With DFT-LDA, we obtain for Ge2Al2O5 (P-3m1) (remark: doubtful: it includes the strain energy of another functional's geometry) an E$_{form}$ of -2.05 eV per atom.

With r2SCAN meta-GGA, we obtain for iron chromite (FeCr$_2$O$_4$) (#227) an E$_{form}$ of -2.13 eV per atom. As measured, FeCr2O4 (Fd-3m) has a formation enthalpy of -1444.7 kJ/mol (chromite, 298 K).

With SevenNet-l3i5 (machine-learned potential), we obtain for Sc$_2$GaAl$_3$N$_6$ (#8) an E$_{form}$ of -1.29 eV per atom.

Calculations on ThFeSe$_3$ (#63) with DFT (PBEsol) yield an E$_{form}$ of -1.08 eV per atom.

With r2SCAN meta-GGA, we obtain for BaSrTi2S6 (P4/mmm) (remark: doubtful: it includes the strain energy of another functional's geometry) an E$_{form}$ of -1.82 eV per atom.

Calculations on HfZr$_2$WCl$_{12}$ (#166) with PET-MAD-S 1.6 (machine-learned potential) yield an E$_{form}$ of -1.55 eV per atom.

Calculations on SnNbS$_2$Se$_2$ (#156) with r²SCAN+D3(BJ) yield an E$_{form}$ of -0.62 eV per atom.

With r2SCAN meta-GGA, we obtain for Ti$_2$TaRh$_6$Pt$_3$ (#25) an E$_{form}$ of -0.78 eV per atom.

With PET-OMat-S (machine-learned potential), we obtain for PtCo2Ge6 (Immm) an E$_{form}$ of -0.20 eV per atom.

Calculations on CaLi$_2$ZrS$_4$ (#7) with DFT (PBE) (remark: doubtful: it includes the strain energy of another functional's geometry) yield an E$_{form}$ of -1.60 eV per atom.

Calculations on MoReS$_3$Se (#156) with revPBE (remark: doubtful: it includes the strain energy of another functional's geometry) yield an E$_{form}$ of -0.40 eV per atom.

Calculations on NaCrTeS$_4$ (#10) with DFT (PBEsol) (remark: doubtful: it includes the strain energy of another functional's geometry) yield an E$_{form}$ of -0.50 eV per atom.